First-principles data

When substitutional phosphorus on the cadmium site (P<sub>Cd</sub>) in wurtzite cadmium sulphide (P6<sub>3</sub>mc) is calculated with HSE06, the E(+3/+1) - E<sub>VBM</sub> is 0.89 eV and the E<sub>CBM</sub> - E(+3/+1) is 1.34 eV.
We ran r2SCAN on a Zn atom (neighbours O at 1.92, 1.99, 2.02 and 2.22 Å; nearest metal In at 2.95 Å) in amorphous InGaZnO<sub>4</sub> with a low mass density of 5.53 g cm⁻³ (defect-free, quenched sample 2) (remark: not checked against measurements; a learned potential made the glass) and found that its initial-state chemical shift of the Zn 1s binding energy from its mean in the defect-free film is -0.05 eV.
We ran ωB97M-V//PBE0-D3(BJ) on the gas-phase reaction AgEt → Ag + Et and found that its bond dissociation enthalpy at 298 K is 161.3 kJ/mol, its ΔG (298 K, 1 bar) is 122 kJ/mol, its ΔG (500 K, 1 bar) is 95 kJ/mol and its ΔG (700 K, 1 bar) is 69 kJ/mol.
When the gas-phase dissociative ionization e⁻ + Mo(CO)2(PH3) → Mo(CO)2 + PH3⁺ + 2 e⁻ is calculated with CCSD(T)//ωB97X-D3(BJ) (remark: not checked against measurements; some of this molecule's thresholds have a large triples correction; a ground state's spin is unsure), the reaction threshold energy from thermochemistry at 0 K is 11.79 eV.
When the reaction MoCl4(g) + 4 SiH4(g) → MoSi2(s) + 2 SiCl2(g) + 8 H2(g) is calculated with r²SCAN+rVV10//rev-vdW-DF2 (remark: this method missed its lab check, putting depositions too far uphill), the ΔE<sub>el</sub> for the reaction is -0.84 eV, the thermodynamic driving force as ΔG of reaction at 200 °C, each gas at 1 bar is -3.75 eV, the thermodynamic driving force as ΔG of reaction at 300 °C, each gas at 1 bar is -4.30 eV and the thermodynamic driving force as ΔG of reaction at 400 °C, each gas at 1 bar is -4.85 eV.
We ran r2SCAN on an O atom (bonded to 4 Zn; 2.30 Å from the defect) at an O vacancy (charge +2; the missing O was bonded to 4 Zn; nearest metals Zn at 2.1 Å, Zn at 2.4 Å, Zn at 2.5 Å, Zn at 2.9 Å and Ga at 3.0 Å) in Ga-Zn-O in the amorphous phase (Ga:Zn at. ratio 1:2) (remark: such values missed their lab check; a learned potential made the glass; includes a lasting rearrangement of the glass) and found that its C_Q(¹⁷O) is -2.26 MHz and its EFG tensor asymmetry is 0.77.
We ran harmonic transition-state theory on r²SCAN+rVV10//rev-vdW-DF2 on the decomposition of Ni(CH<sub>2</sub>CHCH<sub>2</sub>)* to Ni(CH<sub>2</sub>CHCH)* + H* over Al/Ni-terminated NiAl(110) in the presence of coadsorbed Al(CH<sub>3</sub>) (6.4 nm⁻²) (0.94 nm² cell) (remark: the same calculation in rev-vdW-DF2 missed its lab check on clean surfaces' barriers; the layer rearranges into a higher form than its reference, and a lower one may exist) and found that its log10(k<sub>1</sub>/s⁻¹), forward step, T = 200 °C is 2.1, its log10(k<sub>1</sub>/s⁻¹), forward step, T = 300 °C is 3.9 and its log10(k<sub>1</sub>/s⁻¹), forward step, T = 400 °C is 5.3.
We ran PBEsol on rescaled r²SCAN geometries on a self-supporting film (orientation (111), thickness 1.84 nm) of Al (aluminum) (Fm-3m) (8 atomic layers) (remark: not checked against measurements) and found that its per-atom excess energy E<sub>exc</sub> vs. bulk (0 K) is 0.105 eV per atom and its excess energy normalized by the nominal surface area at 0 K is 0.96 J m-2.